DFT results

Calculations on Li₄O₄Pt (I4/m) with LDA (remark: doubtful: it includes the strain energy of another functional's geometry) yield a formation enthalpy of -1.72 eV/atom.

Calculations on Mn substituting for Ni (next to 1 Cr and 11 Ni) in CrNi8 (I4/mmm) (1 in 24) with SevenNet-0 (machine-learned potential) yield an energy of substitution of -0.16 eV.